Simulation summary

r2SCAN+rVV10 predicts that the band of the Si-H stretch of SiH bonded to three Si (one mode per cell) beside the reacting site before the step SbH3(g) → SbH2* + H* (at two bonded surface atoms (bare Si and bare Si)) on Si(110) slab with H atoms on the remaining surface sites (1.3 nm² cell) (remark: not checked against measurements) has an I_IR per cell (E ⊥ surface) of 7.8 km/mol.

PBEsol predicts that the band of the O-C stretch of CH3 bonded to O (mixed with the Si-O stretch of O bonded to C and Si; 8 modes per cell) on α-cristobalite SiO2(101) with 4.9 OCH3 per nm² (1.6 nm² cell) (remark: not checked against measurements) has an I_IR per cell (E ⊥ surface) of 170 km/mol.

PBEsol predicts that the band of the symmetric Si-C stretch of CH3 bonded to Si (one mode per cell) at the reacting site before the step O-H* + O-SiMe2(NMe2)* → (O)2SiMe2* + HNMe2 (earlier: SiMe2(NMe2)2 binds at O-H and loses NMe2 as HNMe2) on amorphous InGaZnO4 with 6.9 OH per nm² (1.2 nm² cell) (remark: not checked against measurements; one small patch, and a learned potential made the glass) has an I_IR per cell (E ⊥ surface) of 5.5 km/mol.

PBEsol predicts that the band of the antisymmetric deformation of CH3 bonded to N (mixed with the antisymmetric deformation of CH3 bonded to C; 4 modes per cell) at the reacting site after the step N-H* + Mo(NtBu)2(NMe2)2 → N-Mo(NtBu)2(NMe2)* + HNMe2 on (0001) surface of β-Si3N4 bearing 6.0 NH2 and 6.0 NH per square nanometer (1.5 nm² cell) (remark: not checked against measurements; the product may have lower forms; rough, from few k-points) has an IR intensity per cell summed over both in-plane directions of 24 km/mol.